Simulation summary

At the OFR2 level, BaNbAs2 [#166] (remark: doubtful: it includes the strain energy of another functional's geometry) shows an E_form of -0.80 eV/atom. At the N12 level, VCuIn2 [P4/mmm] shows an E_form of 0.11 eV/atom. According to DFT (r2SCAN), CsKTl2Se4 [I422] (I422 order with 33% unlike pairs) has an E_form of -0.80 eV/atom. At the mBEEF level, Ca3Fe2O5Cl2 [#139] (remark: doubtful: it includes the strain energy of another functional's geometry) shows an E_form of -2.39 eV/atom. According to PET-MAD-S 1.6 (machine-learned potential), HfRh [#123] has an E_form of -0.88 eV/atom. Experimentally, HfRh (phase not stated) has a formation enthalpy of -191.6 kJ/mol (standard enthalpy, calorimetry at 1400 K, high-temperature mixing calorimetry). At the DFT (r2SCAN) level, SnHg2Zn3Te6 [#5] (remark: doubtful: it includes the strain energy of another functional's geometry) shows an E_form of -0.19 eV/atom. At the OFR2 level, SrPdSn2 [#63] shows an E_form of -0.70 eV/atom. According to DFT (r2SCAN), Cs2Ca2H2Cl3F [#67] has an E_form of -2.08 eV/atom. At the PET-OMat-S (machine-learned potential) level, TiTaCo3Ni [#160] shows an E_form of -0.28 eV/atom. At the DFT (LDA) level, Ta2Os [#164] (remark: doubtful: it includes the strain energy of another functional's geometry) shows an E_form of -0.15 eV/atom. According to SevenNet-0 (machine-learned potential), BaLi4Y4 [I4/mmm] has an E_form of 0.24 eV/atom. According to DFT-PBEsol, TiFe3Al2 [#123] has an E_form of -0.40 eV/atom. At the DFT-PBEsol level, NiRuGe2 [#11] shows an E_form of -0.21 eV/atom. At the PET-MAD-S 1.6 (machine-learned potential) level, Ba2MgCdAs4 [I-4m2] shows an E_form of -0.91 eV/atom. At the rev-vdW-DF2 level, ReSTe [#186] shows an E_form of -0.08 eV/atom. According to MACE-MPA-0 (machine-learned potential), Ir4HgAl3 [#123] (remark: doubtful: it relaxed to a cell whose proportions differ from the given one's by over 8%) has an E_form of -0.48 eV/atom. According to MS0, Ag2BiPO6 [#12] (remark: doubtful: it includes the strain energy of another functional's geometry) has an E_form of -1.13 eV/atom. According to DFT (r2SCAN), HgInGa4Te8 [#111] has an E_form of -0.34 eV/atom. According to PET-MAD-S 1.6 (machine-learned potential), Mg2Pb3GeSn2Te8 [#12] has an E_form of -0.48 eV/atom. At the N12 level, Y6UO12 [#148] (remark: doubtful: it includes the strain energy of another functional's geometry) shows an E_form of -3.52 eV/atom. According to hybrid DFT (HSE06), La4SbP2Se [P2/m] has an E_form of -1.87 eV/atom. According to PET-OMAD-S (machine-learned potential), CdPbTe2 [#123] has an E_form of -0.28 eV/atom. According to r2SCAN+D4, C12H4F4Br2O2 [#2] (remark: doubtful: it includes the strain energy of another functional's geometry) has an E_form of -0.42 eV/atom. At the DFT-PBEsol level, ZrZn2Ga [#194] shows an E_form of -0.17 eV/atom.